Computed values

polar orthorhombic (Pca21) HfO2 with Nd on 6.25% of the cation sites and compensating vacancies on 1.56% of the O sites, clamped to the polar phase's (111) plane at +2% biaxial strain, in its own lowest orientation, one quasi-random Hf30Nd2O63 cell | HSE06 on r2SCAN+rVV10 geometries (remark: not checked against measurements; 4f levels left out) | calculated band gap (counting any defect levels) 5.02 eV
cation-deficient wurtzite Zn0.67Mg0.33O with 2.08% of cation sites vacant to compensate Ce on 2.08% of cation sites, 0 GPa, Zn30Mg16CeO48 quasirandom supercell, single configuration | HSE06 on r2SCAN+rVV10 geometries (remark: this method missed its lab check) | calculated band gap (counting any defect levels) 2.99 eV
Ca+Nb co-substituted GaN in the zinc blende structure (cation site fractions: Ca 8.33%, Nb 4.17%), 0 GPa, Ga42Ca4Nb2N48 quasirandom supercell, single configuration | DFT (r2SCAN) (remark: the same calculation in HSE06 missed its lab check) | calculated band gap (counting any defect levels) 1.44 eV
Ca,Ta-codoped polar orthorhombic HfO2 (Pca2₁) with 3.12% Ca and 6.25% Ta on the cation sites, zero stress, single Hf29Ta2CaO64 SQS, lowest-energy unconstrained switching path found, 32 f.u. reversed | HSE06 on r2SCAN+rVV10 geometries | calculated band gap (at the transition state) 5.41 eV
bilayer of GaSe-type GaInSe2 (Se-In-Ga-Se from the bottom) on GaSe-type GaInSe2 (Se-Ga-In-Se from the bottom) in AbbA CbbC stacking, site order: bottom to top, uppercase = anion | r2SCAN+rVV10 (remark: not checked against measurements) | calculated band gap 1.54 eV
monolayer PtSe2 supported by a polar CuGaP2Se6 monolayer, √3×√3/1×1 supercell, twist angle 30°, polar layer strained to match, its polarization pointing away from PtSe2, which is on its Cu-free side | rev-vdW-DF2 (remark: not checked against measurements) | calculated band gap 0.48 eV
a 4-layer stack of MoSi2N4 in AbBcBbA BcCaCcB CaAbAaC BcCaCcB stacking, sites lettered from the bottom, anions in capitals | HSE06 on r2SCAN+rVV10 geometries (remark: not checked against measurements) | calculated band gap 2.11 eV
tetragonal (P42/nmc) Hf0.5Zr0.5O2 with Li on 6.25% of the cation sites and compensating vacancies on 4.69% of the O sites, stress-free, one quasi-random Hf15Zr15Li2O61 cell | HSE06 on r2SCAN+rVV10 geometries (remark: not checked against measurements; the tetragonal cell is distorted, and is tetragonal only on average; nearer to cubic than to tetragonal) | calculated band gap (counting any defect levels) 5.54 eV
bilayer of MoSiGeN4 (N-Ge-N-Mo-N-Si-N from the bottom) on MoSiGeN4 (N-Si-N-Mo-N-Ge-N from the bottom) in AbBcBbA BaAcAaB stacking, site order: bottom to top, uppercase = anion | HSE06 on r2SCAN+rVV10 geometries (remark: not checked against measurements) | calculated band gap 1.77 eV
perovskite-type BaTiO3 with 2 Er on the Ti sublattice and 1 vacancy on the O sublattice per 8 formula units, lowest-energy configuration found, zero stress, space group P1 | DFT (LDA) (remark: not checked against measurements; 4f levels left out) | calculated band gap 2.69 eV
wurtzite-phase Al0.75Sc0.25N in which 2.08% of the anions are replaced by carbon and 2.08% by oxygen, zero stress, single Al36Sc12CN46O SQS, lowest-energy unconstrained switching path found, 48 f.u. reversed | HSE06 on r2SCAN+rVV10 geometries | calculated band gap (at the transition state) 3.79 eV
Lu-doped, O-deficient tetragonal ZrO2 (P42/nmc) with Lu on 6.25% of cation sites and compensating vacancies on 1.56% of O sites, Zr30Lu2O63 SQS supercell, one configuration, matched to the polar phase's (001) plane at -2% biaxial strain, own lowest-energy orientation | r2SCAN+rVV10 (remark: not checked against measurements) | calculated band gap (counting any defect levels) 4.31 eV